| Compound | Space group | Method | ρ(300 K) with SOC for 8 nm × 8 nm wire [μΩ·cm] |
|---|---|---|---|
| Cu2 Ta3 | I4/mmm | PBEsol | 28.4 |